r²SCAN+rVV10 gives KC$_{6}$OF$_{5}$·2H$_{2}$O (space group C2/c, No. 15) an elastic modulus c$_{44}$ of 5.9 GPa, an elastic modulus c$_{55}$ of 8.2 GPa, an elastic modulus c$_{66}$ of 9.5 GPa, an elastic modulus c$_{15}$ of -5.0 GPa, an elastic modulus c$_{25}$ of -2.3 GPa and an elastic modulus c$_{35}$ of 2.4 GPa.
DFT-r2SCAN gives hexagonal DyNi₂Ga₃ (space group P6/mmm, #191) an elastic modulus c$_{11}$ of 199 GPa, an elastic modulus c$_{12}$ of 92.5 GPa, an elastic modulus c$_{13}$ of 78.7 GPa, an elastic modulus c$_{33}$ of 244 GPa and an elastic modulus c$_{44}$ of 61.1 GPa.
DFT-r2SCAN predicts that Y$_{4}$ZnSe$_{3}$ (space group Pm-3m, No. 221) has an elastic modulus c$_{11}$ of 178 GPa, an elastic modulus c$_{12}$ of 24.4 GPa and an elastic modulus c$_{44}$ of 29.0 GPa.
r²SCAN+rVV10 predicts that MnTi2S6 (space group C2/m) has an elastic modulus c$_{46}$ of 20.5 GPa.